{"formula": "Ba₂CaUO₆", "sg": "No. 14", "case": "(010) facet, 9.1 Å slab", "xc": "HSE", "surface energy [J/m2]": 1.04}
{"formula": "IrGe₄", "sg": "No. 68", "case": "(001) facet, 11.4 Å slab", "xc": "HSE", "remark": "doubtful: it includes the strain energy of another functional's geometry", "surface energy [J/m2]": 1.24}
{"formula": "V₃CoNi₂", "sg": "No. 123", "case": "(101) facet, 9.8 Å slab", "xc": "PET-OMat-S (machine-learned potential)", "surface energy [J/m2]": 2.81}
{"formula": "Ti₃Pt₂NiGe₃", "sg": "No. 156", "case": "(112̄0) facet, 6.2 Å slab", "xc": "DFT-LDA", "remark": "doubtful: it includes the strain energy of another functional's geometry", "surface energy [J/m2]": 2.44}
{"formula": "SrMg2P2", "sg": "P-3m1", "case": "(11-20) surface, 12.8 Å film", "xc": "LAK", "remark": "doubtful: it includes the strain energy of another functional's geometry", "surface energy [J/m2]": 0.96}
{"formula": "scandium(III) telluride", "sg": "No. 167", "case": "(0001) facet, 9.9 Å slab", "xc": "optPBE-vdW", "remark": "doubtful: it includes the strain energy of another functional's geometry", "surface energy [J/m2]": 0.13}
{"formula": "BaAg₂HfSe₄", "sg": "No. 23", "case": "(001) facet, 8.5 Å slab", "xc": "PET-OMat-S (machine-learned potential)", "surface energy [J/m2]": 0.14}
{"formula": "Ba₂Nb₂O₇", "sg": "No. 12", "case": "(110) facet, 18.6 Å slab", "xc": "MACE-MPA-0 (machine-learned potential)", "surface energy [J/m2]": 0.47}
{"formula": "YZr₂Ga", "sg": "No. 63", "case": "(001) facet, 8.3 Å slab", "xc": "rMS-RPBEl", "remark": "doubtful: it includes the strain energy of another functional's geometry", "surface energy [J/m2]": 1.36}
{"formula": "hexagonal potassium bismuthide", "sg": "No. 194", "case": "(0001) facet, 21.7 Å slab", "xc": "DFT-LDA", "remark": "doubtful: it includes the strain energy of another functional's geometry", "surface energy [J/m2]": 0.30}
{"formula": "Ag₂In₃", "sg": "No. 127", "case": "(100) facet, 11.2 Å slab", "xc": "HSE", "remark": "doubtful: it includes the strain energy of another functional's geometry", "surface energy [J/m2]": 0.51}
{"formula": "FeCoPtNi", "sg": "No. 160", "case": "(112̄0) facet, 6.5 Å slab", "xc": "HSE", "remark": "doubtful: it includes the strain energy of another functional's geometry", "surface energy [J/m2]": 1.82}
{"formula": "CuGaSn", "sg": "No. 166", "case": "(112̄0) facet, 10.7 Å slab", "xc": "GGA-PBEsol", "surface energy [J/m2]": 0.78}
{"formula": "TiTaAl", "sg": "No. 194", "case": "(101̄0) facet, 11.8 Å slab", "xc": "HSE", "remark": "doubtful: it includes the strain energy of another functional's geometry", "surface energy [J/m2]": 2.65}
{"formula": "Cs₂CaClI₃", "sg": "No. 71", "case": "(010) facet, 9.1 Å slab", "xc": "GGA-PBEsol", "surface energy [J/m2]": 0.14}
{"formula": "ScAlGe", "sg": "No. 63", "case": "(010) facet, 9.8 Å slab", "xc": "GGA-PBEsol", "surface energy [J/m2]": 1.41}
{"formula": "WIr2Al", "sg": "P4/mmm", "case": "(110) surface, 4.0 Å film", "xc": "GGA-PBEsol", "surface energy [J/m2]": 3.06}
{"formula": "Ti₂ZnAl₃", "sg": "No. 65", "case": "(100) facet, 5.8 Å slab", "xc": "GGA-PBEsol", "surface energy [J/m2]": 1.99}
{"formula": "Au₄Al₃", "sg": "No. 139", "case": "(110) facet, 12.2 Å slab", "xc": "r2SCAN+SOC", "surface energy [J/m2]": 0.72}
{"formula": "ordered Mg₀.₅Cd₀.₅S", "sg": "No. 59", "case": "(010) facet, 10.6 Å slab", "xc": "WC", "remark": "doubtful: it includes the strain energy of another functional's geometry", "surface energy [J/m2]": 0.50}
{"formula": "V₃CrMn", "sg": "No. 63", "case": "(001) facet, 6.1 Å slab", "xc": "r2SCAN+rVV10", "surface energy [J/m2]": 3.58}
{"formula": "CaAuBi₂", "sg": "No. 129", "case": "(101) facet, 12.6 Å slab", "xc": "r²SCAN", "surface energy [J/m2]": 0.40}
{"formula": "TiVMoPt", "sg": "No. 216", "case": "(110) facet, 4.3 Å slab", "xc": "PET-MAD-S 1.6 (machine-learned potential)", "surface energy [J/m2]": 2.41}
{"formula": "Co₂Ni₃Al₂", "sg": "No. 12", "case": "(001) facet, 11.2 Å slab", "xc": "WC", "remark": "doubtful: it includes the strain energy of another functional's geometry", "surface energy [J/m2]": 3.32}
{"formula": "Ag₂CdGeS₄", "sg": "No. 121", "case": "(100) facet, 5.6 Å slab", "xc": "r²SCAN", "surface energy [J/m2]": 0.64}
{"formula": "ZrPd₃", "sg": "No. 139", "case": "(100) facet, 5.9 Å slab", "xc": "DFT-LDA", "remark": "doubtful: it includes the strain energy of another functional's geometry", "surface energy [J/m2]": 2.34}
{"formula": "VCu2", "sg": "P6/mmm", "case": "(10-10) surface, 14.3 Å film", "xc": "SevenNet-0 (machine-learned potential)", "surface energy [J/m2]": 1.82}
{"formula": "MoMn₂B₄", "sg": "No. 71", "case": "(100) facet, 7.5 Å slab", "xc": "r²SCAN", "remark": "doubtful: it includes the strain energy of another functional's geometry", "surface energy [J/m2]": 2.89}
{"formula": "Zr₅Ti₄Ir₄", "sg": "No. 87", "case": "(101) facet, 4.0 Å slab", "xc": "GGA-PBEsol", "surface energy [J/m2]": 2.06}
{"formula": "KGeNO", "sg": "No. 29", "case": "(100) facet, 14.4 Å slab", "xc": "r²SCAN", "surface energy [J/m2]": 0.93}
{"formula": "AgCu₅", "sg": "No. 65", "case": "(010) facet, 10.9 Å slab", "xc": "PET-OMAD-S (machine-learned potential)", "surface energy [J/m2]": 1.96}
{"formula": "BiTeS", "sg": "C2/m", "case": "(010) surface, 6.4 Å film", "xc": "HSE", "remark": "doubtful: it includes the strain energy of another functional's geometry", "surface energy [J/m2]": 0.37}